Calculated properties

gaseous Ru(CO)4(OH2), name: aquatetracarbonylruthenium by G0W0@ωB97X-D3(BJ)//ωB97X-D3(BJ) (remark: not checked against measurements) → EB of occupied level 1 (numbered from the HOMO, degenerate levels grouped) 7.9 eV, EB of occupied level 2 (numbered from the HOMO, degenerate levels grouped) 9.7 eV, EB of occupied level 3 (numbered from the HOMO, degenerate levels grouped) 14.4 eV, EB of occupied level 4 (numbered from the HOMO, degenerate levels grouped) 14.7 eV, EB of occupied level 5 (numbered from the HOMO, degenerate levels grouped) 15.4 eV, EB of occupied level 6 (numbered from the HOMO, degenerate levels grouped) 15.8 eV
gaseous TaCl4Br, name: bromotetrachlorotantalum by G0W0@ωB97X-D3(BJ)//ωB97X-D3(BJ) (remark: not checked against measurements) → EB of occupied level 1 (numbered from the HOMO, degenerate levels grouped) 10.9 eV, EB of occupied level 2 (numbered from the HOMO, degenerate levels grouped) 11.4 eV, EB of occupied level 3 (numbered from the HOMO, degenerate levels grouped) 11.5 eV, EB of occupied level 4 (numbered from the HOMO, degenerate levels grouped) 11.7 eV, EB of occupied level 5 (numbered from the HOMO, degenerate levels grouped) 12.0 eV, EB of occupied level 6 (numbered from the HOMO, degenerate levels grouped) 13.0 eV
gaseous Zn(NCO)2, name: bis(isocyanato)zinc by G0W0@ωB97X-D3(BJ)//ωB97X-D3(BJ) → EB of occupied level 1 (numbered from the HOMO, degenerate levels grouped) 11.1 eV
gaseous GeCp2, name: bis(cyclopentadienyl)germanium by G0W0@ωB97X-D3(BJ)//ωB97X-D3(BJ) → EB of occupied level 1 (numbered from the HOMO, degenerate levels grouped) 8.0 eV, EB of occupied level 2 (numbered from the HOMO, degenerate levels grouped) 9.3 eV, EB of occupied level 3 (numbered from the HOMO, degenerate levels grouped) 9.4 eV, EB of occupied level 4 (numbered from the HOMO, degenerate levels grouped) 9.6 eV, EB of occupied level 5 (numbered from the HOMO, degenerate levels grouped) 12.9 eV, EB of occupied level 6 (numbered from the HOMO, degenerate levels grouped) 13.2 eV
gaseous TeI2, name: tellurium diiodide by G0W0@ωB97X-D3(BJ)//ωB97X-D3(BJ) → EB of occupied level 1 (numbered from the HOMO, degenerate levels grouped) 8.2 eV
gaseous ZnMe(NHMe), name: methyl(methylamido)zinc by G0W0@ωB97X-D3(BJ)//ωB97X-D3(BJ) → EB of occupied level 1 (numbered from the HOMO, degenerate levels grouped) 8.3 eV
gaseous AsH(NEtMe)2, name: bis(ethylmethylamino)arsine by G0W0@ωB97X-D3(BJ)//ωB97X-D3(BJ) → EB of occupied level 1 (numbered from the HOMO, degenerate levels grouped) 7.9 eV, EB of occupied level 2 (numbered from the HOMO, degenerate levels grouped) 8.9 eV, EB of occupied level 3 (numbered from the HOMO, degenerate levels grouped) 9.5 eV, EB of occupied level 4 (numbered from the HOMO, degenerate levels grouped) 11.9 eV, EB of occupied level 5 (numbered from the HOMO, degenerate levels grouped) 12.5 eV, EB of occupied level 6 (numbered from the HOMO, degenerate levels grouped) 13.1 eV
gaseous Ge(SH)4, name: tetrakis(sulfanyl)germane by G0W0@ωB97X-D3(BJ)//ωB97X-D3(BJ) → EB of occupied level 1 (numbered from the HOMO, degenerate levels grouped) 9.7 eV, EB of occupied level 2 (numbered from the HOMO, degenerate levels grouped) 10.1 eV, EB of occupied level 3 (numbered from the HOMO, degenerate levels grouped) 10.5 eV, EB of occupied level 4 (numbered from the HOMO, degenerate levels grouped) 11.4 eV, EB of occupied level 5 (numbered from the HOMO, degenerate levels grouped) 12.4 eV, EB of occupied level 6 (numbered from the HOMO, degenerate levels grouped) 13.9 eV